Simulation summary

r2SCAN gives K₃NaMoWO₈ (P3m1) (+1% uniaxial strain along [11-20], other dimensions held) a lowest optical phonon at the zone centre (negative if imaginary) of 13.91 cm⁻¹.
optB88-vdW predicts that V3S2 (I4/mmm) has a lowest optical phonon at the zone centre (negative if imaginary) of 73.95 cm⁻¹.
PBEsol predicts that GaAl₃PAs₃ (Cm) (-1.5% biaxial strain in the (010) plane) has a lowest optical phonon at the zone centre (negative if imaginary) of 64.65 cm⁻¹, a mean electronic relative permittivity of 9.894 and a long-wavelength refractive index (mean over directions) of 3.146.
PBEsol gives ordered Mg₀.₅Zn₀.₅Sc (P4mm) a lowest optical phonon at the zone centre (negative if imaginary) of 126.7 cm⁻¹, a resistivity from phonons at 300 K (in the basal plane) of 35.05 μΩ cm, a resistivity from phonons at 300 K (along c) of 74.09 μΩ cm, an electron-phonon coupling constant λ of 0.511 and an electrons' mean free path at 300 K of 3.194 nm.
r2SCAN gives ordered Ge₀.₆₂₅Si₀.₃₇₅ (Cm) a lowest optical phonon at the zone centre (negative if imaginary) of 75.52 cm⁻¹.
PET-OMAD-S+D3(BJ) (machine-learned potential) predicts that ordered Hg₀.₅Mg₀.₅Se (Pmc2₁) (+2.4% biaxial strain in the (001) plane) has a lowest optical phonon at the zone centre (negative if imaginary) of 13.79 cm⁻¹.
r2SCAN predicts that MnPd₂ (Immm) (remark: not the ground state) has a lowest optical phonon at the zone centre (negative if imaginary) of 117.8 cm⁻¹.
PET-OMat-S (machine-learned potential) gives Mg₂LaAg₂ (I4/mmm) a lowest optical phonon at the zone centre (negative if imaginary) of 76.57 cm⁻¹.
PBEsol predicts that InGaAl2Sb4 (P-4m2) has a lowest optical phonon at the zone centre (negative if imaginary) of 39.57 cm⁻¹.
SevenNet-0 (machine-learned potential) gives Ta2HfB6 (P6/mmm) a lowest optical phonon at the zone centre (negative if imaginary) of 104.6 cm⁻¹.
GFN1-xTB (tight binding) predicts that B₄NP₃ (P3m1) has a lowest optical phonon at the zone centre (negative if imaginary) of 153.9 cm⁻¹.
PBEsol gives Ga₃AlN₃Sb (P3m1) a lowest optical phonon at the zone centre (negative if imaginary) of 31.48 cm⁻¹.
PBEsol gives TaSnSe2 (P-6m2) a lowest optical phonon at the zone centre (negative if imaginary) of 29.13 cm⁻¹, a resistivity from phonons at 300 K (in the basal plane) of 32.64 μΩ cm, a resistivity from phonons at 300 K (along c) of 98.33 μΩ cm, an electron-phonon coupling constant λ of 0.624 and an electrons' mean free path at 300 K of 6.994 nm.
SevenNet-l3i5 (machine-learned potential) gives AlB2-type ZrB₂ (-2.4% uniaxial strain along [1-100], other dimensions held) a lowest optical phonon at the zone centre (negative if imaginary) of 349.9 cm⁻¹.
r2SCAN+rVV10 gives SnSTe (C2/m) a lowest optical phonon at the zone centre (negative if imaginary) of 60.45 cm⁻¹.
r2SCAN predicts that Ba2TiPtO6 (Fm-3m) has a lowest optical phonon at the zone centre (negative if imaginary) of 131.7 cm⁻¹, a mean lattice thermal conductivity at 300 K of 7.480 W/(m K) and a mean lattice thermal conductivity at 300 K with a single isotope of each element of 7.515 W/(m K).